## cuprite-type Ag2O
GGA-PBE results
lattice parameter along the a axis: 4.814 Å
mass density: 6.896 g/cm3
average nearest-neighbor distance: 2.085 Å
expt.: a = 4.74 Å (C3 (cuprite type), diffraction), density 7.1 g/cm³ (293 to 298 K)